DFT results

According to DFT (PBE), the rhombohedral NaBiSSe(11$\bar{2}$0) surface (#160) (t$_{film}$ = 4.1 Å) has an electron affinity of 2.77 eV.